Computed values

Crystal  Case  Theory  Remark  Energy required for removal at the least strongly held site found, any ligands being taken from the surface [eV]
pristine InP(110) after adsorption of 6.1 HBr/nm²  removal of one surface atom as PBr3(g), 1.47 nm^2 surface supercell  RPBE//r2SCAN+rVV10  not checked against measurements; a rebuilt layer, which a real surface needn't reach; an upper bound  2.21
restructured bare (001) surface of monoclinic HfO<sub>2</sub> following uptake of 11.4 HCl per nm²  removal of one surface atom as H2O(g), 1.05 nm^2 surface supercell  r2SCAN+rVV10  not checked against measurements; a rebuilt layer, which a real surface needn't reach; an upper bound  1.00
H-covered AlN(10-10) at a coverage of 13.0 H atoms/nm², starting from the clean surface  removal of one surface atom as NH3(g), 0.93 nm^2 surface supercell  RPBE//r2SCAN+rVV10  not checked against measurements; an upper bound  4.80
GaN(0001), with OH on three in four of the top Ga atoms and H2O on the rest, after adsorbing 1.0 HCl per nm²  removal of one surface atom as NH3(g), 1.05 nm² cell  rev-vdW-DF2//r2SCAN+rVV10  not checked against measurements; an upper bound; the polar slab has an unscreened field; the starting surface has a lower form  1.26
α-cristobalite SiO<sub>2</sub>(101) with 4.9 single silanols per nm², after replacing 4.9 OH per nm² by Cl  removal of one surface atom as SiCl4(g), 1.63 nm^2 surface supercell  RPBE//r2SCAN+rVV10  not checked against measurements; an upper bound  11.17
mixed Cl/F-terminated Si(100)-(2×1), made from the one-Cl-per-dimer-atom surface by replacing 3.4 Cl per nm² with F  removal of one surface atom as SiF(g), 1.18 nm^2 surface supercell  r2SCAN+rVV10  not checked against measurements; an upper bound  6.11
clean Ag(100) surface after uptake of 0.8 Cl atoms/nm²  removal of one surface atom as AgCl(g), 1.33 nm^2 surface supercell  RPBE//r2SCAN+rVV10  not checked against measurements; an upper bound  2.02
clean Ru(0001) surface after uptake of 23.8 F atoms/nm²  removal of one surface atom as RuF4(g), 0.76 nm^2 surface supercell  RPBE//r2SCAN+rVV10  not checked against measurements; a rebuilt layer, which a real surface needn't reach; an upper bound  -0.22
Al<sub>2</sub>O<sub>3</sub> (amorphous, initially bare) after HCl adsorption to a surface coverage of 9.9 per square nanometer  removal of one surface atom as AlCl3(g), 1.11 nm^2 surface supercell  r2SCAN+rVV10  not checked against measurements; a rebuilt layer, which a real surface needn't reach; an upper bound; one patch of a glass that a learned potential made  2.10
monolayer MoS<sub>2</sub> with 8.6 S per nm² replaced by O  removal of one surface atom as MoO3(g), 1.40 nm^2 surface supercell  r2SCAN+rVV10  not checked against measurements; an upper bound; its electronic state is in doubt  10.88
Si0.5Ge0.5(100)-(2×1), with one H on each dimer atom, after replacing 6.5 H per nm² by Br  removal of one surface atom as SiBr(g), 1.23 nm² cell  HSE06//r2SCAN+rVV10  not checked against measurements; an upper bound; one random arrangement of the alloy  5.19
Br-covered RuAl(110) at a coverage of 8.0 Br atoms/nm², starting from the clean surface  removal of one surface atom as Ru(g), 1.00 nm^2 surface supercell  rev-vdW-DF2//r2SCAN+rVV10  not checked against measurements; an upper bound; r2SCAN+rVV10's magnetism here may be an artefact  7.21
amorphous InGaZnO<sub>4</sub> with 0.9 oxygen atoms per nm² of its clean surface exchanged for fluorine at 2 F per O  removal of one surface atom as ZnF2(g), 1.16 nm^2 surface supercell  r2SCAN+rVV10  not checked against measurements; an upper bound; one patch of a glass that a learned potential made  5.08
HCl-adsorbed Ge(100) (θ = 3.1 HCl/nm², clean starting surface: p(2×2), buckled dimers)  removal of one surface atom as GeCl(g), 1.28 nm^2 surface supercell  HSE06//r2SCAN+rVV10  not checked against measurements; an upper bound  4.83
H-covered NiAl(110) at a coverage of 13.0 H atoms/nm², starting from the clean surface  removal of one surface atom as AlH3(g), 0.92 nm^2 surface supercell  RPBE//r2SCAN+rVV10  not checked against measurements; an upper bound  2.33
clean Mo(110) surface after uptake of 7.2 N atoms/nm²  removal of one surface atom as Mo(g), 0.84 nm^2 surface supercell  r2SCAN+rVV10  not checked against measurements; an upper bound  6.33
rearranged form of bare C54-TiSi2(001), after adsorbing 15.3 H per nm²  removal of one surface atom as SiH4(g), 1.57 nm^2 surface supercell  RPBE//r2SCAN+rVV10  not checked against measurements; a rebuilt layer, which a real surface needn't reach; an upper bound  0.44
hydroxylated β-Ga2O3(010), with 5.8 terminal OH and 5.8 bridging OH per nm², after adsorbing 1.5 HF per nm²  removal of one surface atom as H2O(g), 1.37 nm² cell  RPBE//r2SCAN+rVV10  not checked against measurements; an upper bound  0.30
initially bare Al(100), after adsorbing 9.4 Cl per nm²  removal of one surface atom as AlCl(g), 1.27 nm² cell  RPBE//r2SCAN+rVV10  not checked against measurements; a rebuilt layer, which a real surface needn't reach; an upper bound  1.71
initially clean m-ZrO<sub>2</sub>(-111) with an adsorbed HF density of 3.0 × 10¹⁴ cm⁻²  removal of one surface atom as H2O(g), 1.33 nm^2 surface supercell  HSE06//r2SCAN+rVV10  not checked against measurements; a rebuilt layer, which a real surface needn't reach; an upper bound  1.12
clean Cu(100) surface after uptake of 7.9 I atoms/nm²  removal of one surface atom as CuI2(g), 1.01 nm^2 surface supercell  rev-vdW-DF2//r2SCAN+rVV10  not checked against measurements; a rebuilt layer, which a real surface needn't reach; an upper bound  2.39
reconstructed clean β-Si<sub>3</sub>N<sub>4</sub>(0001) surface after replacement of 2.7 N atoms per nm² with 3 F each  removal of one surface atom as SiF4(g), 1.50 nm^2 surface supercell  RPBE//r2SCAN+rVV10  not checked against measurements; a rebuilt layer, which a real surface needn't reach; an upper bound; this coverage is unstable against its neighbours, or a lower structure was missed  4.11
initially bare anatase TiO<sub>2</sub>(101) surface at an adsorbed HCl coverage of 2.6 nm⁻²  removal of one surface atom as H2O(g), 1.16 nm^2 surface supercell  RPBE//r2SCAN+rVV10  not checked against measurements; an upper bound  0.56
fluorinated bixbyite In<sub>2</sub>O<sub>3</sub>(111) with 3.4 bridging F per nm², after 1.7 O per nm² were each swapped for 2 F  removal of one surface atom as InF3(g), 1.78 nm^2 surface supercell  r2SCAN+rVV10  not checked against measurements; an upper bound  5.93